one-shot HSE06 on r2SCAN+rVV10 orbitals and geometries gives a freestanding Hf0.5Zr0.5O2 membrane with (001) faces and 3 cation layers, derived from the polar oIII polymorph (Pca2_1) (adsorbed OH⁻/H⁺ pairs at 1 per 26 Å² (anion on the positive face, cation on the negative), alternately stacked Hf and Zr planes, polar direction parallel to c) (remark: not checked against measurements; sensitive to the arrangement of H; the k-mesh can miss a band edge) an IP of the P+ surface of 6.99 eV, an ionization energy of the negative polar surface of 7.27 eV, an E_ea (positively polarised face) of 2.12 eV, a χ (P⁻ surface) of 2.41 eV and a computed energy gap (counting any surface states) of 4.86 eV.

r2SCAN+rVV10 predicts that an isolated slab with 5 metal-atom layers built from bulk antipolar Pbca ZrO2 in the (001) orientation (orientation given in the axes of a 10.1 × 5.3 × 5.1 Å cell, both faces clean) (remark: the same calculation in HSE06 missed its lab check; the k-mesh can miss a band edge) has an IE from the bulk valence band edge (two-face mean) of 7.25 eV.

one-shot HSE06 on r2SCAN+rVV10 orbitals and geometries predicts that a substrate-free (-201) film of beta-Ga2O3 (C2/m) made up of 6 cationic layers (lattice allowed to relax in the film plane, areas evaluated as cut, nothing adsorbed, axes of the 12.2 × 3.0 × 5.8 Å cell) (remark: this method missed its lab check; the k-mesh can miss a band edge) has an IE from the bulk valence band edge (two-face mean) of 9.14 eV.

one-shot HSE06 on r2SCAN+rVV10 orbitals and geometries gives a freestanding (112)-oriented tetragonal HfO2 (P42/nmc) thin film with a thickness of 8 cation layers (indices for (a, b, c) = (3.6, 3.6, 5.2) Å, 1 NH3(ads) per 36 Å² on each side) (remark: this method missed its lab check; it may have no barrier to the lower form; sensitive to the arrangement of H; only metastable; the k-mesh can miss a band edge) an IE from the bulk valence band edge (two-face mean) of 8.14 eV.

r2SCAN+rVV10 predicts that a free-standing rutile (P42/mnm) SnO2(001) slab with 16 cation layers (without adsorbed species) (remark: not checked against measurements; the k-mesh can miss a band edge) has an ionisation energy I (mean of top and bottom faces) of 6.62 eV, a mean electron affinity of the two faces of 5.42 eV and a computed energy gap (counting any surface states) of 1.20 eV.

r2SCAN+rVV10 predicts that a free-standing slab model of the anatase (I41/amd) TiO2 (100) surface containing 8 cation layers (ε_∥ = -2% (biaxial), no surface passivation) (remark: the same calculation in HSE06 missed its lab check; the k-mesh can miss a band edge) has an IE from the bulk valence band edge (two-face mean) of 7.38 eV.

r2SCAN+rVV10 predicts that a freestanding corundum-type Al2O3 (α phase, R-3c) nanosheet with (11-20) faces and a thickness of 4 cation layers (orientation given in the axes of a 4.8 × 4.8 × 13.0 Å cell, both faces clean) (remark: the same calculation in HSE06 missed its lab check; the k-mesh can miss a band edge) has an IE from the bulk valence band edge (two-face mean) of 8.89 eV.

one-shot HSE06 on r2SCAN+rVV10 orbitals and geometries gives a free-standing (0001) film of 6 cation layers cut from layered hexagonal (P63/mmc) ZnO (orientation given in the axes of a 3.4 × 3.4 × 4.4 Å cell, both faces clean) (remark: not checked against measurements; the k-mesh can miss a band edge) an ionisation energy I (mean of top and bottom faces) of 6.81 eV, a mean electron affinity of the two faces of 3.83 eV and a computed energy gap (counting any surface states) of 2.99 eV.

one-shot HSE06 on r2SCAN+rVV10 orbitals and geometries gives a free-standing (101) film of 6 cation layers cut from tetragonal (P42/nmc) HfO2 (indexed on a 3.6 × 3.6 × 5.2 Å cell, bare, doped with 2 Y for Hf and 1 O vacancy per 45 Å² cell, dopants in the second cation layer) (remark: not checked against measurements; the doped film is only metastable; the k-mesh can miss a band edge) a vacuum level on the side nearer the dopants minus the valence band edge energy of 6.76 eV, an ionisation energy of the far face of 7.90 eV, an electron affinity of the surface near the dopants of 1.59 eV, an electron affinity of the far surface of 2.74 eV and a computed energy gap (counting any surface states) of 5.17 eV.

r2SCAN+rVV10 predicts that a free-standing (01-11) film of 8 cation layers cut from hexagonal (P-3m1) La2O3 (indexed on a 3.9 × 3.9 × 6.1 Å cell, bare) (remark: not checked against measurements; the k-mesh can miss a band edge) has an ionisation energy I (mean of top and bottom faces) of 5.06 eV, a mean electron affinity of the two faces of 1.18 eV and a computed energy gap (counting any surface states) of 3.88 eV.

r2SCAN+rVV10 predicts that the 8-cation-layer free-standing (100) slab of α-PbO2-structured GeO2 (Pbcn) (orientation given in the axes of a 4.3 × 5.3 × 4.8 Å cell, both faces clean) (remark: not checked against measurements; the k-mesh can miss a band edge) has an ionisation energy I (mean of top and bottom faces) of 8.78 eV, a mean electron affinity of the two faces of 6.38 eV and a computed energy gap (counting any surface states) of 2.40 eV.

r2SCAN+rVV10 gives an isolated AlN(10-10) slab of 6 cation planes built from the P6_3mc wurtzite phase (2×1 slab, coverage of 2 HF per 31 Å² on each face) (remark: not checked against measurements; sensitive to the arrangement of H; the k-mesh can miss a band edge) an ionisation energy I (mean of top and bottom faces) of 8.51 eV, a mean electron affinity of the two faces of 3.38 eV and a computed energy gap (counting any surface states) of 5.13 eV.